Computed values

Calculations on O_i in 4H-SiC (4H polytype, charge -1, spin 1/2, about Cs symmetry, nucleus: C with 4 Si at 1.88 to 1.90 Å, 3.6 Å from the atom with the most spin) with DFT-HSE06 (remark: this charge is never the stable one; probably depends on the cell's size) yield an isotropic ¹³C hyperfine coupling a of 32.5 MHz, an axial ¹³C hyperfine coupling b (A∥ = a + 2b) of 0.32 MHz, a net spin on the atom (in its Voronoi cell) of 0.007 electrons, a net s spin on the atom (in its PAW sphere) of 0.004 electrons and a net p spin on the atom (in its PAW sphere) of 0.001 electrons.